compound & symmetry & system & functional & remark & vacuum work function [eV] \\
\hline
YbPb & P4/mmm & (101) surface, 8.3 Å film & GGA-PBEsol & - & 3.60 \\
Ti6MoCo5 (010) & Cmmm & 12.5 Å film & r2SCAN+rVV10 & - & 4.45 \\
HfSbS4 & - & F substituting for S (next to 2 Hf and 1 Sb) in a sheet, 1 in 24 & r²SCAN & doubtful & 5.95 \\
Ni7GaAs2 (100) & I4/mmm & 3.6 Å film & r²SCAN & doubtful: the cells may differ in a second way, such as a distortion that only some of them made, so their differences needn't come from the stated change & 4.64 \\
Co3Pd & - & (0001) surface slab, about 8 Å thick & DFT-LDA & - & 5.38 \\
Pt2NiCu3 (100) & C2/m & 11.7 Å film & HSE & - & 4.62 \\
NbCoGe (010) & Pnma & 5.6 Å film & HSE & - & 4.58 \\
NbNiCuAl & F-43m & (110) surface, 4.2 Å film & r2SCAN+rVV10 & - & 4.57 \\
D019 MoIr3 (0001) & - & 6.6 Å film & GGA-PBEsol & - & 5.44 \\
HfPt2Au (110) & P4/mmm & 7.3 Å film & HSE & - & 4.79 \\
Ni2CuIn & I4/mmm & (100) surface, 3.8 Å film & r²SCAN & - & 4.53 \\
Zr3ZnO (110) & Cmcm & 6.5 Å film & GGA-PBEsol & - & 3.54 \\
BaPd2SnSb & P4/nmm & (100) surface, 9.3 Å film & r2SCAN+SOC & - & 3.81 \\
TiNb2Mo4Al (10-10) & R-3m & 6.5 Å film & r2SCAN+SOC & - & 3.98 \\
Mg2LaPd2 & I4/mmm & (100) surface, 4.1 Å film & optB88-vdW & - & 3.49 \\
Zr5C2N3 (110) & I4/mmm & 4.6 Å film & SOGGA & - & 2.47 \\
Ba2LaRh (100) & P4/nmm & 6.1 Å film & GGA-PBEsol & - & 2.58 \\
AgCu3 (11-20) & R-3m & 4.0 Å film & GGA-PBEsol & - & 4.42 \\
Y2Pt2In (100) & P4/mbm & 7.7 Å film & SCAN+rVV10 & - & 3.45 \\
Y2ScN3 (11-20) & P-3m1 & 5.0 Å film & GGA-PBEsol & doubtful & 2.99 \\
Ti6NO & P-31c & (10-11) surface, 8.0 Å film & r2SCAN+D3(BJ) & - & 3.22 \\
LaCoAs2 (101) & P4/nmm & 10.9 Å film & r²SCAN & doubtful & 4.18 \\
CoGa2 (100) & I4/mmm & 4.0 Å film & HSE & - & 4.49 \\
V2FeGa (110) & Ama2 & 3.7 Å film & HSE & - & 4.30 \\